Calculated properties

* an extra Sc atom in fluorosilicate glass (SiOF) with 7% F, charge +1, mean over cells: DFT-r2SCAN (remark: not checked against measurements; the glass is a bond-switching model; a lower path may be missing; an electronic state is unsure) Em for migration 10 Å away from the lowest-energy site 2.73 eV